According to PBEsol ΔSCF on r2SCAN+rVV10 geometries, a surface W atom (bonded to 10 W, and to Al of the adsorbate; level with the adsorbate-free surface's top heavy atom; W-W 2.69 to 3.17 Å, W-adsorbate Al 3.14 Å) beside the adsorbed product of the step AlCl3 → AlCl2* + Cl* on bare W(110) (coverage 0.88 per nm²) (remark: its lab check passed, but had no case like this; the product may have lower forms) has a W 4f7/2 binding energy (referenced to the Fermi level, calibrated to one measured line) of 31.23 eV and a XPS chemical shift of W 4f7/2 from the substrate component of -0.16 eV.